| Crystal | Symmetry | Case | Method | Result |
|---|---|---|---|---|
| SbTeCl | P3m1 | - | HSE06+D3(BJ) | calculated smallest direct gap 1.497 eV; hole mass (harmonic mean over directions) 0.902 m_e |
| GaCu2Mn | #225 | - | PBEsol | elastic constant C11 148.0 GPa; elastic constant C12 142.2 GPa; elastic constant C44 105.0 GPa; Poisson's ratio (Hill average) 0.386 |
| L12 Ir3Ti | - | Ag_Ti, substituted fraction x = 1/8 | PBEsol+DMFT | largest lasting moment of a d shell in the paramagnet 0.079 μB; largest instantaneous moment of a d shell 1.567 μB |
| Ir3Rh | P63/mmc | - | HSE06 | density of states within about 0.4 eV of the Fermi level 0.783 states/eV per atom |